Simulation summary

Formula	Symmetry	Case	Functional	Remark	Result
CdTe (space group F-43m) doped with 2.3×10²⁰ cm⁻³ Al occupying 1.56% of the Cd sublattice	-	ordered doping with neutral centers, lattice parameters constrained to undoped r2SCAN+rVV10 values, excluding spin-orbit coupling	r2SCAN	not checked against measurements	EV(doped) − EV(undoped) with the host cores aligned -0.024 eV; fraction of spectral weight preserved at the valence band edge 97 %; proportion of the VBM wavefunction residing on Al 0.0 %; ΔE_CBM (doped minus undoped, host cores aligned) -0.046 eV; spectral weight retained by the conduction band edge 98 %; Al share of the CB edge 1.3 %
cubic ordered In0.25Al0.75As	P-43m	barium substitutional on aluminum, chemically ordered alloy	HSE06	-	nearest-neighbour distance dNN of Ba (neighbour: As), charge +1 2.98 angstrom; barium displacement from the lattice site in the +1 charge state 0.93 angstrom; nearest-neighbour distance dNN of Ba (neighbour: As), charge 0 2.97 angstrom; barium displacement from the lattice site in the 0 charge state 0.85 angstrom; nearest-neighbour distance dNN of Ba (neighbour: As), charge -1 3.00 angstrom; barium displacement from the lattice site in the -1 charge state 0.63 angstrom
monoclinic HfO2(001) after amination, with bridge-bonded NH2 at 3.8 nm⁻² and bridge-bonded OH at 3.8 nm⁻²	-	surface Hf atom (bonded to 6 O, and to O of the adsorbate; 1.6 Å below the adsorbate-free surface's top heavy atom) beside reacted atomic O (turned into H2NO (with NH2 from the slab, on Hf)), adsorbate coverage of 0.95 per nm²	HSE06 ΔSCF on r2SCAN+rVV10 geometries	its lab check passed, but had no case like this; the surface is metastable, as it has a lower form; other products may be lower; less sure for a transition metal in a compound	Hf 4f7/2 chemical shift referenced to the substrate's own Hf 4f7/2 line 0.01 eV
an O vacancy with added 2 F near the interface of amorphous Al2O3 on SnO(001)	-	1.1 Å into the amorphous Al2O3 from interface 1	r2SCAN+rVV10	one site in one model; not checked against measurements	passivation energy referenced to molecular F2 (negative = exothermic, EF at mid-gap of SnO) -11.27 eV; passivation reaction energy (negative if exothermic) from 2 HF, releasing H2 (Fermi level at mid-gap of SnO) -5.64 eV